First-principles data

Q: What does HSE06+BSE give for Be3HgS4 (space group P-43m) (on the lattice of Be3HgSe4)?
A: The refractive index at 589 nm with excitons is 2.717.

Task: estimate the MACE-MPA-0 (machine-learned potential) result for GaCr6Ge (space group Pm-3).
Answer: longitudinal speed of sound in a polycrystal 6.980 km/s, transverse speed of sound in a polycrystal 4.068 km/s and elastic Debye temperature 585.2 K

Q: What does DFT-r2SCAN give for Ni2MgSi3 (space group I4/mmm)?
A: The volume is 14 Å³/atom.

Task: estimate the DFT-r2SCAN result for RuSmGe (space group P4/nmm) (constrained to the SmFeGe lattice).
Answer: density of states within about 0.2 eV of the Fermi level 1.494 states/eV per atom, spin polarisation near the Fermi level 73.71 % and largest spin moment on one atom 5.411 μB